First-principles data

When Ga₇AlAs₇Bi in R3m is calculated with PET-MAD-S 1.6+D3(BJ) (machine-learned potential) (remark: without LO-TO splitting), the maximum zone-center phonon frequency (no LO-TO splitting) is 379 cm⁻¹. We ran EAM (force field) on the Ta-Cu-Al compound TaCu₂Al in Fm3̄m (remark: without LO-TO splitting) and found that its maximum zone-center phonon frequency (no LO-TO splitting) is 245 cm⁻¹. We ran rev-vdW-DF2 on ordered Ba₀.₈Sr₀.₂Te in I4/mmm (remark: without LO-TO splitting) and found that its maximum zone-center phonon frequency (no LO-TO splitting) is 132 cm⁻¹. We ran r2SCAN on the cesium tin selenide Cs₂SnSe₃ in Cmcm (remark: without LO-TO splitting) and found that its maximum zone-center phonon frequency (no LO-TO splitting) is 247 cm⁻¹. When the zirconium molybdenum nickel silicide ZrMoNiSi₃ in Amm2 is calculated with MACE-MPA-0 (machine-learned potential) (remark: without LO-TO splitting), the maximum zone-center phonon frequency (no LO-TO splitting) is 327 cm⁻¹. When Ca2LaN2 in R-3m is calculated with r²SCAN+D3(BJ) (remark: without LO-TO splitting), the maximum zone-center phonon frequency (no LO-TO splitting) is 502 cm⁻¹. When K2SrCdCl6 in Fm-3m is calculated with r2SCAN (remark: without LO-TO splitting), the maximum zone-center phonon frequency (no LO-TO splitting) is 297 cm⁻¹. When the scandium zirconium niobium germanide Sc₂ZrNbGe₂ in P4̄m2 is calculated with MACE-MPA-0 (machine-learned potential) (remark: without LO-TO splitting), the maximum zone-center phonon frequency (no LO-TO splitting) is 238 cm⁻¹. When GaAl₃N₃As in P3m1 (-2.4% (0001) biaxial strain) is calculated with HSE06 (remark: without LO-TO splitting), the maximum zone-center phonon frequency (no LO-TO splitting) is 748 cm⁻¹. When the francium silver gallium fluoride Fr₂AgGaF₆ in Fm3̄m (-0.75% (111) biaxial strain) is calculated with PET-MAD-S 1.6 (machine-learned potential) (remark: without LO-TO splitting), the maximum zone-center phonon frequency (no LO-TO splitting) is 465 cm⁻¹. When VSb2 in I4/mcm (-3% biaxial strain in the (110) plane) is calculated with SG4 (remark: without LO-TO splitting), the maximum zone-center phonon frequency (no LO-TO splitting) is 289 cm⁻¹. When the lutetium cobalt germanide LuCo₂Ge₂ in I4/mmm is calculated with HSEsol (remark: without LO-TO splitting), the maximum zone-center phonon frequency (no LO-TO splitting) is 338 cm⁻¹. When the beryllium magnesium oxide BeMg₃O₄ in I4̄2m is calculated with MACE-MPA-0 (machine-learned potential) (remark: without LO-TO splitting), the maximum zone-center phonon frequency (no LO-TO splitting) is 611 cm⁻¹. We ran HSEsol on HfCu2 in P6/mmm (+1.5% biaxial strain in the (0001) plane) (remark: without LO-TO splitting) and found that its maximum zone-center phonon frequency (no LO-TO splitting) is 218 cm⁻¹. We ran PBEsol on the Ag-Ni-Sn compound AgNiSn in P4₂/mmc (remark: without LO-TO splitting) and found that its maximum zone-center phonon frequency (no LO-TO splitting) is 251 cm⁻¹. We ran BEEF-vdW on the Pd-Sn compound PdSn₂ in Pnnm (remark: without LO-TO splitting) and found that its maximum zone-center phonon frequency (no LO-TO splitting) is 168 cm⁻¹.